With PBE+D3(BJ), we obtain for CaMgCd2Cl8 (space group P2/m) (+2.25% shear strain between [010] and [100]) a mean distance to the nearest neighbour of 2.601 Å, a shortest distance from Cd to its first shell of neighbours of 2.634 Å and a longest distance from Cd to its first shell of neighbours of 2.677 Å.

Calculations on rhombohedral BaTiO3 (space group R3m) (+4.5% shear strain between [0001] and [11-20]) with GGA-PBE yield a mean distance to the nearest neighbour of 2.054 Å, a shortest distance from Ti to its first shell of neighbours of 1.840 Å and a longest distance from Ti to its first shell of neighbours of 1.946 Å.